DFT results

Within r²SCAN shifted to the HSE06 gap, tetragonal Ag1 Li2 Se4 V1 in I4̄ is found to have a refractive index at long wavelengths of 2.76, an electronic permittivity of 7.60, a refractive index at 589 nm of 4.12, a birefringence at long wavelengths of 0.136, a birefringence at 589 nm of 0.461 and an onset of direct absorption at 1 per μm of 1.86 eV.
Within r²SCAN+rVV10 shifted to the HSE06 gap, triclinic C₁₁H₁₆N₂O₆Zn in P1 is found to have a refractive index at long wavelengths of 1.66, an electronic permittivity of 2.75, a refractive index at 589 nm of 1.68, a birefringence at long wavelengths of 0.206, a birefringence at 589 nm of 0.222 and a Abbe number of 43.
rhombohedral B6 P1 in R3̄m was studied in r²SCAN shifted to the HSE06 gap, where its refractive index at long wavelengths equals 2.65, its electronic permittivity equals 7.02, its refractive index at 589 nm equals 2.74, its birefringence at long wavelengths equals 0.036, its birefringence at 589 nm equals 0.046 and its Abbe number equals 26. When it is measured, the refractive index is 2.8 (at 589 nm, in the basal plane, 300 K).
Within r²SCAN shifted to the HSE06 gap, triclinic Cs1 F8 Hg1 Pd2 in P1̄ is found to have a refractive index at long wavelengths of 2.26, an electronic permittivity of 5.11, a refractive index at 589 nm of 1.61, a birefringence at long wavelengths of 1.330, a birefringence at 589 nm of 0.676 and an onset of direct absorption at 1 per μm of 0.79 eV.